Simulation summary

Q: What does B2GP-PLYP-D3(BJ)//ωB97X-D3(BJ) give for neutral loss of H2O on electron ionization of gaseous Pt(CO)2(OH2) (products: Pt(CO)2⁺ + H2O + 2 e⁻) (remark: not checked against measurements)?
A: The thermochemical threshold at 0 K is 9.29 eV.